Calculated properties

formula; case; method; remark; change in adsorption energy from the clean surface (positive if weaker) [eV]
CH3OH adsorbed on Mo(110) precovered with 8.9 Cl per nm²; 1.12 nm² cell; r2SCAN+rVV10//rev-vdW-DF2; "the same calculation in rev-vdW-DF2 missed its lab check on clean surfaces; it binds differently on the clean surface"; 0.72
Ru(CH3)Cp(CO)2 adsorbed on Ru(0001) precovered with 10.1 H per nm²; 1.59 nm² cell; optB88-vdW//rev-vdW-DF2; "the same calculation in rev-vdW-DF2 missed its lab check on clean surfaces; it may split as it lands; the search may have missed a lower arrangement of the layer"; 0.30